First-principles data

Compound & Case & Functional & Remark & Result \\
\hline
the gas-phase protolysis WO(CH3O)3Cl + CH3OH → WO(CH3O)4 + HCl & - & ωB97M-V//ωB97X-D3(BJ) & this method missed its lab check on transition metals' reaction enthalpies & enthalpy change from reactants to products at 298 K 17.3 kJ mol⁻¹; ΔG of reaction at 100 °C and 1 bar 29.5 kJ mol⁻¹; ΔG of reaction at 200 °C and 1 bar 32.9 kJ mol⁻¹; ΔG of reaction at 300 °C and 1 bar 36.1 kJ mol⁻¹; ΔG of reaction at 400 °C and 1 bar 39.2 kJ mol⁻¹ \\
4H-SiC & C-site O (OC), 4H structure, net charge +1, Cs-symmetric geometry & RPBE at r2SCAN's lattice & - & average O–Si bond length over 3 bonds to the defect O 1.893 Å \\
hydroxylated α-Al2O3(0001), with 15.3 bridging OH per nm² & C atom (in a molecule with no bond to the surface; bonded to 2 H, O and C; one of 4 alike) of intact adsorbed Si(OEt)4, coverage 0.73 per nm² & HSE06 ΔSCF on r2SCAN+rVV10 geometries & its lab check passed, but had no case like this & C 1s binding energy (referenced to the vacuum level of the adsorbate-free surface, calibrated to one measured line) 291.20 eV \\
dissociation of adsorbed cyclo[C(CHCH)CHCHCHCH] into cyclo[C(CHC)CHCHCHCH]* and H* on Al/Ru-terminated RuAl(110) & - & RPBE//rev-vdW-DF2 & not checked against measurements & energy of reaction with all species adsorbed separately -0.02 eV \\
amorphous In-Zn oxide (In:Zn = 1:3) & O atom (neighbours Zn at 1.92 Å (which has 4 O), Zn at 1.93 Å (4 O), In at 2.06 Å (5 O), Zn at 2.32 Å (4 O); 3.52 Å from the defect) at an O vacancy (charge +2; the missing O was bonded to 2 In and 1 Zn; nearest metals In at 2.4 Å, In at 2.4 Å, Zn at 2.7 Å, Zn at 3.0 Å and Zn at 3.4 Å) & r2SCAN meta-GGA & such values missed their lab check; a learned potential made the glass & NQCC C_Q for ¹⁷O 2.42 MHz; EFG asymmetry parameter η 0.72 \\
monoclinic HfO$_{2}$(001) after amination, bearing bridging NH$_{2}$ at 3.8 nm⁻² and bridging OH at 3.8 nm⁻² & band of the O-H stretch of hydrogen-bonded OH bonded to two Hf (3 modes per cell) at the reacting site before the step N-H* + MoO2Cl2 → N-MoO2Cl* + HCl, computational cell 1.1 nm² in area & r2SCAN+rVV10 & not checked against measurements & out-of-plane IR intensity per cell 4.8 km/mol \\
BF$_{3}$(ads) on freestanding ML-WS$_{2}$ & non-dissociative adsorption, θ = 0.72 nm⁻² & rev-vdW-DF2//r2SCAN+rVV10 & not checked against measurements & adsorption energy E$_{ads}$ (negative = exothermic) -0.21 eV \\
Co located at the Σ5 (001) twist grain boundary of fcc Ir & one solute per 0.74 nm² of GB, occupying the most loosely packed Ir site & r2SCAN meta-GGA & this method missed its lab check & impurity segregation energy with respect to the substitutional position in bulk Ir (negative = attractive) 0.07 eV \\